First-principles data

According to DFT-LDA, L12 Ni3Sn in Pm-3m has a DOS within ~0.4 eV of E$_{F}$ of 0.894 states/eV per atom.

At the r2SCAN+SOC level, BaPdGe in P213 shows a formation energy of -0.8 eV/atom.

According to PET-OMat-S (machine-learned potential), the (111) surface of nickel (Ni) in Fm-3m, #225 (film 10.0 angstroms in thickness) has an E$_{surf}$ of 2.0 J m⁻². When Ni (Fm-3m) is measured, the mean surface energy is 1.86 J/m² (in ultra high vacuum or helium).

According to hybrid DFT (HSE06), the (100) surface of intermetallic Ba$_{3}$Pt$_{7}$Ga$_{2}$ in C2/m, #12 (film 13.8 angstroms in thickness) (remark: doubtful: it includes the strain energy of another functional's geometry) has an E$_{surf}$ of 1.0 J m⁻².

At the GAM level, the (10-10) surface of intermetallic Pd$_{5}$Ni in R32, #155 (film 8.1 angstroms in thickness) (remark: doubtful: it includes the strain energy of another functional's geometry) shows an E$_{surf}$ of 1.4 J m⁻².

According to DFT (r2SCAN), the (001) surface of intermetallic NbRh in Pmma, #51 (film 14.4 angstroms in thickness) has a DOS within ~0.2 eV of E$_{F}$ of 0.949 states/eV per atom.

According to PBEsol+DMFT, a Co$_{Rh}$ center in intermetallic Ir$_{3}$Rh$_{2}$ in I4/mmm, #139 (1 in every 10 substituted) has a largest paramagnetic-state d-shell local moment at long times of 0.695 μB and a largest instantaneous d-shell magnetic moment of 1.636 μB.

According to DFT-LDA, the (100) surface of K2NiF4-type Ca2SiO4 in I4/mmm (3.6 Å film) (remark: doubtful: it includes the strain energy of another functional's geometry) has an E$_{surf}$ of 1.4 J m⁻².

At the PET-OMat-S (machine-learned potential) level, a Mg$_{Mn}$ center in intermetallic MnIr$_{3}$ in I4/mmm, #139 (1 in every 8 substituted) shows a substitution energy of 0.1 eV.

According to rVV10, a H$_{i}^{×}$ center in Sr$_{2}$TeBr$_{2}$ in R-3m, #166 (35-atom simulation cell) has a theoretical maximum gap around the Fermi energy of 1.438 eV and a theoretical E$_{LUMO}$ − E$_{HOMO}$ of 0.769 eV.

At the DFT-LDA level, the (010) surface of Li$_{4}$CuNCl$_{2}$ in Immm, #71 (film 14.7 angstroms in thickness) shows an E$_{surf}$ of 0.6 J m⁻².

According to MS0, ordered KCaAs$_{0.75}$P$_{0.25}$ in I4mm, #107 (remark: doubtful: it includes the strain energy of another functional's geometry) has an energy relative to the composition-weighted average of KCaAs and KCaP in their P4/nmm forms of 0.860 meV per atom.

At the DFT (PBEsol) level, a neutral Zn vacancy in BaZnGa in Pnma (24-atom cell) shows a DOS within ~0.4 eV of E$_{F}$ of 0.640 states/eV per atom.

According to DFT (PBEsol), a thin (11-20)-oriented layer of lanthanum nickel silicide LaNiSi$_{2}$ (~8 Å thick, indexed on the ordered crystal's axes, outermost La replaced by Ce) has a mean nearest-neighbour distance of 2.474 Å, a geometric thickness (center to center of the outermost atoms) of 5.899 Å and a separation between a replacement atom and the closest atom in the rest of the thin film of 2.963 Å.

At the HISS+SOC level, the (010) surface of BiAs$_{3}$Se$_{6}$ in P2$_{1}$/m, #11 (film 5.7 angstroms in thickness) shows a theoretical lowest direct band-gap energy E$_{dir}$ of 1.042 eV.

At the hybrid DFT (HSE06) level, a neutral Te vacancy (site 3 of 4) in Cd4ZnSeTe4 in Cm (30-atom cell) shows a theoretical maximum gap around the Fermi energy of 1.482 eV and a theoretical E$_{LUMO}$ − E$_{HOMO}$ of 1.482 eV.